Simulation summary

Task: estimate the RPBE result for N at the Mo(110)/α-quartz SiO2(0001) coincidence interface with O-terminated SiO2 (one solute atom per 1.19 nm², matched at 17:6 surface cells, rotated by 4.7°, SiO2 strained by -0.9% and -4.3%) (remark: the same calculation in r2SCAN missed its lab check; an idealized interface, with no sites tried inside the SiO2; the partner has distorted; the conductor would break within itself first; the fracture surfaces are metastable; the bare oxygen-rich face may have a lower form).
Answer: Rice-Wang strengthening energy per solute atom (positive = strengthening, negative = embrittling), solute remaining on the Mo surface -1.46 eV

Task: estimate the RPBE result for Si at the coincidence interface of Ir(111) with Si-terminated 3C-SiC(111) (one solute atom per 0.77 nm², matched at 4:3 surface cells, rotated by 30°, SiC strained by 1.9% and 1.9%) (remark: the same calculation in r2SCAN missed its lab check; an idealized interface, with no sites tried inside the SiC; the conductor would break within itself first; includes a transfer of charge that parted faces wouldn't have).
Answer: Rice-Wang change in work of separation per solute atom, solute on the SiC fracture surface (negative if embrittling) -0.10 eV

Task: estimate the RPBE result for C interstitial segregant at the (101)[010] symmetrical tilt grain boundary in CuAl2 (θ phase) (one solute atom per 0.92 nm²) (remark: not checked against measurements; a lower structure of the clean boundary exists).
Answer: Rice-Wang ΔW_sep per solute, most favorable free-surface site on either side of the fracture (< 0 embrittling) 0.49 eV

Q: What does r2SCAN give for nitrogen impurity at the (10-11)[1-210] symmetric tilt boundary in hexagonal close-packed ruthenium (one solute atom per 0.66 nm²) (remark: only its sign was checked against measurements)?
A: The Rice-Wang ΔW_sep per solute, most favorable free-surface site on either side of the fracture (< 0 embrittling) is -2.29 eV and the work of separation with solute minus that without, per area (solute at the most stable site of either fracture surface) is -0.56 J/m^2.

Task: estimate the RPBE result for interfacial Mg in the Cu(111)/Ti-TiN(111) coincidence interface (Ti-terminated TiN) (one solute atom per 0.66 nm², matched at 4:3 surface cells, rotated by 30°, TiN strained by -2.4% and -2.4%) (remark: the same calculation in r2SCAN missed its lab check; an idealized interface, with no sites tried inside the TiN; the conductor would break within itself first).
Answer: Rice-Wang strengthening energy per solute atom (positive = strengthening, negative = embrittling), solute remaining on the Cu surface -0.30 eV

Task: estimate the RPBE result for interstitial O at the coincidence interface of RuAl(110) with Ti-terminated TiN(111) (one solute atom per 1.64 nm², matched at 13:21 surface cells, rotated by 11.3°, TiN strained by 1.7% and -1.2%) (remark: the same calculation in r2SCAN missed its lab check; an idealized interface, with no sites tried inside the TiN; the conductor would break within itself first).
Answer: Rice-Wang change in work of separation per solute atom, solute on the RuAl fracture surface (negative if embrittling) -0.19 eV

Task: estimate the RPBE result for S impurity at the bcc-Mo Σ13(431)[-111] STGB (one solute atom per 1.01 nm²) (remark: only its sign in r2SCAN was checked against measurements).
Answer: Rice-Wang ΔW_sep per solute, most favorable free-surface site on either side of the fracture (< 0 embrittling) -2.53 eV

Q: What does RPBE give for Sc at the Σ5 (210)[001] symmetric tilt grain boundary in fcc Cu (one solute atom per 0.86 nm²) (remark: only its sign in r2SCAN was checked against measurements)?
A: The Rice-Wang ΔW_sep per solute, most favorable free-surface site on either side of the fracture (< 0 embrittling) is 0.48 eV.

Task: estimate the r2SCAN result for P substituting for Rh at the Σ5 (310)[001] symmetric tilt grain boundary in RhAl with the CsCl structure (one solute atom per 0.84 nm²) (remark: not checked against measurements).
Answer: Rice-Wang ΔW_sep per solute, most favorable free-surface site on either side of the fracture (< 0 embrittling) -1.61 eV, work of separation with solute minus that without, per area (solute at the most stable site of either fracture surface) -0.31 J/m^2 and E(solute at its most stable site on either fracture surface) − E(solute substituted in bulk RhAl) -4.22 eV

Task: estimate the PBEsol result for Al on an interfacial Si site (coincidence interface, Si-terminated CoSi2(111) / β-Si3N4(0001)) (one solute atom per 0.49 nm², matched at 4:1 surface cells, rotated by 0°, Si3N4 strained by -1.2% and -1.2%) (remark: the same calculation in r2SCAN missed its lab check; an idealized interface, with no sites tried inside the Si3N4; the fracture surfaces are metastable; includes a transfer of charge that parted faces wouldn't have).
Answer: Rice-Wang change in work of separation per solute atom, solute on the Si3N4 fracture surface (negative if embrittling) 1.58 eV

Q: What does RPBE give for Cl substituting for Co at the coincidence interface of Si-terminated CoSi2(111) with bcc Ta(110) (one solute atom per 1.22 nm², matched at 5:8 surface cells, rotated by 24.7°, Ta strained by 0.5% and -1.5%) (remark: the same calculation in r2SCAN missed its lab check; an idealized interface, with no sites tried inside the Ta; the conductor would break within itself first)?
A: The Rice-Wang strengthening energy per solute atom (positive = strengthening, negative = embrittling), solute remaining on the Ta surface is -4.09 eV.

Q: What does RPBE give for Al on the Ti site at the (131) twin boundary in C54 TiSi2 (one solute atom per 0.73 nm², with a the shortest axis and c the longest) (remark: not checked against measurements)?
A: The Rice-Wang ΔW_sep per solute, most favorable free-surface site on either side of the fracture (< 0 embrittling) is -1.44 eV.

Task: estimate the r2SCAN result for Co at the Cu(111)/TaN(0001) coincidence interface with N-terminated WC-type TaN (one solute atom per 0.66 nm², matched at 4:3 surface cells, rotated by 30°, TaN strained by -0.6% and -0.6%) (remark: this method missed its lab check; an idealized interface, with no sites tried inside the TaN; the fracture surfaces are metastable).
Answer: Rice-Wang strengthening energy per solute atom (positive = strengthening, negative = embrittling), solute remaining on the Cu surface 0.41 eV and Δ(2γ_int), solute on the Cu fracture surface 0.10 J/m^2

Task: estimate the RPBE result for Al at the coincidence interface of Cu(111) with β-Si3N4(0001) (one solute atom per 0.50 nm², matched at 9:1 surface cells, rotated by 0°, Si3N4 strained by -0.3% and -0.3%) (remark: the same calculation in r2SCAN missed its lab check; an idealized interface, with no sites tried inside the Si3N4; the conductor would break within itself first; the fracture surfaces are metastable).
Answer: Rice-Wang strengthening energy per solute atom (positive = strengthening, negative = embrittling), solute remaining on the Cu surface 0.48 eV

Q: What does PBEsol give for F at the Mo(110)/β-Si3N4(0001) coincidence interface (one solute atom per 1.05 nm², matched at 15:2 surface cells, rotated by 19.5°, Si3N4 strained by 3.6% and 1.5%) (remark: the same calculation in r2SCAN missed its lab check; an idealized interface, with no sites tried inside the Si3N4; a lower, rearranged form isn't counted; the fracture surfaces are metastable)?
A: The Rice-Wang strengthening energy per solute atom (positive = strengthening, negative = embrittling), solute remaining on the Mo surface is -0.92 eV.

Q: What does r2SCAN give for Bi at the Σ5 (210)[001] symmetric tilt grain boundary in fcc Al (one solute atom per 0.89 nm²) (remark: only its sign was checked against measurements)?
A: The Rice-Wang change in work of separation per solute atom, solute left in its as-cleaved position (negative if embrittling) is -1.24 eV and the ΔW_sep (solute at its as-cleaved surface site) is -0.22 J/m^2.

Q: What does r2SCAN give for O interstitial at the Σ5 (210)[001] symmetric tilt grain boundary in CsCl-type RuAl (one solute atom per 1.19 nm²) (remark: not checked against measurements; the host has moments that may be an artifact)?
A: The Rice-Wang change in work of separation per solute atom, solute left in its as-cleaved position (negative if embrittling) is -1.52 eV, the ΔW_sep (solute at its as-cleaved surface site) is -0.20 J/m^2 and the E_seg^FS of an interstitial solute from bulk RuAl, solute kept at its as-cleaved position (negative = bound) is -2.25 eV.

Task: estimate the PBEsol result for interstitial H solute at the symmetric tilt grain boundary of C11b MoSi2 with boundary plane (112) and tilt axis [1-10] (one solute atom per 0.82 nm²) (remark: not checked against measurements).
Answer: Rice-Wang ΔW_sep per solute, most favorable free-surface site on either side of the fracture (< 0 embrittling) -0.43 eV

Task: estimate the r2SCAN result for Si at the Σ9 (221)[1-10] symmetric tilt grain boundary in fcc Ir (one solute atom per 0.89 nm²) (remark: only its sign was checked against measurements).
Answer: Rice-Wang change in work of separation per solute atom, solute left in its as-cleaved position (negative if embrittling) -0.75 eV and ΔW_sep (solute at its as-cleaved surface site) -0.14 J/m^2

Task: estimate the PBEsol result for N at the Ir(111)/TaN(0001) coincidence interface with Ta-terminated WC-type TaN (one solute atom per 1.02 nm², matched at 16:13 surface cells, rotated by 13.9°, TaN strained by 2.7% and 2.7%) (remark: the same calculation in r2SCAN missed its lab check; an idealized interface, with no sites tried inside the TaN; the conductor would break within itself first).
Answer: Rice-Wang change in work of separation per solute atom, solute on the TaN fracture surface (negative if embrittling) -2.48 eV

Task: estimate the r2SCAN result for interstitial H at the B20 CoSi(001)/N-terminated TiN(111) interface (one solute atom per 1.15 nm², matched at 6:15 surface cells, rotated by 0°, TiN strained by 1.5% and -2.4%) (remark: this method missed its lab check; an idealized interface, with no sites tried inside the TiN; may not be fully relaxed; the host has moments that may be an artifact; the interface was relaxed in a higher electronic state).
Answer: Rice-Wang change in work of separation per solute atom, solute on the TiN fracture surface (negative if embrittling) -1.39 eV and areal change in work of separation caused by the solute (negative if embrittling), solute on the TiN fracture surface -0.19 J/m^2

Task: estimate the r2SCAN result for W substituting for Ni at the (110) twin boundary in MnP-type NiSi (one solute atom per 0.68 nm²) (remark: not checked against measurements; the fracture surfaces are metastable).
Answer: Rice-Wang ΔW_sep per solute, most favorable free-surface site on either side of the fracture (< 0 embrittling) 0.02 eV, work of separation with solute minus that without, per area (solute at the most stable site of either fracture surface) 0.00 J/m^2 and E(solute at its most stable site on either fracture surface) − E(solute substituted in bulk NiSi) -0.39 eV

Q: What does PBEsol give for interstitial O at the Σ3 (112)[1-10] symmetric tilt grain boundary in CsCl-type IrAl (one solute atom per 0.88 nm²) (remark: not checked against measurements)?
A: The Rice-Wang ΔW_sep per solute, most favorable free-surface site on either side of the fracture (< 0 embrittling) is -1.88 eV.

Q: What does RPBE give for the S_Sc substitutional defect at the Al3Sc(111)/Ti(0001) coincidence-lattice interface (one solute atom per 0.87 nm², matched at 1:4 surface cells, rotated by 0°, Ti strained by -1.6% and -1.6%) (remark: the same calculation in r2SCAN missed its lab check; an idealized interface, with no sites tried inside the Ti; the conductor would break within itself first)?
A: The Rice-Wang strengthening energy per solute atom (positive = strengthening, negative = embrittling), solute remaining on the Ti surface is -0.98 eV.